Calculated properties

formula & symmetry & case & theory & remark & result \\
\hline
As1 Br1 Ca3 Cl2 & P4/mmm, tetragonal & lattice fixed to that of Ca$_{3}$SbBrCl$_{2}$ & r2SCAN+D4 & without LO-TO splitting & ω$_{max}$(Γ) 205 cm-1 \\
Au1 Ga1 Ni2 & P4/mmm, tetragonal & biaxially strained by -2.4% in the (001) plane & HSE12s & - & electronic density of states near the Fermi level (within about 0.2 eV) 0.200 states/eV per atom; ⟨v$_{F}$⟩ 4.195 10⁵ m/s; E(ε) − E(0) 9.731 meV per atom; average in-plane stress (σ$_{xx}$ + σ$_{yy}$)/2 (tensile > 0) -5.553 GPa \\
Hg1 S2 Sn1 & C2, monoclinic & - & PBEsol & doubtful: the gap is so narrow that the bands may be crossed or inverted & theoretical minimum direct energy gap 0.623 eV \\
VTi2S3Se3 & P3m1 & - & HISS & - & max. atomic spin moment m$_{s}$ 1.840 Bohr magnetons \\
Nb1 Ru2 & I4/mmm, tetragonal & lattice fixed to that of MoRu$_{2}$ & HSE06 & - & electronic density of states near the Fermi level (within about 0.2 eV) 0.581 states/eV per atom; ⟨v$_{F}$⟩ 5.282 10⁵ m/s \\
Ag2 Ni1 O4 Pd1 & P2/m, monoclinic & biaxially strained by -1% in the (001) plane & r2SCAN+rVV10 & - & E(ε) − E(0) 1.409 meV per atom; average in-plane stress (σ$_{xx}$ + σ$_{yy}$)/2 (tensile > 0) -1.832 GPa \\
Ba1 Ni2 P2 & I4/mmm, tetragonal & under 1.5 GPa pressure & AM05 & - & electronic density of states near the Fermi level (within about 0.2 eV) 0.718 states/eV per atom \\
LaRhBN & P4/nmm & - & r2SCAN & - & phonon contribution to the c-axis resistivity at 300 K 19.13 micro-ohm cm; electron mean free path (EMFP) at 300 K 13.50 nm \\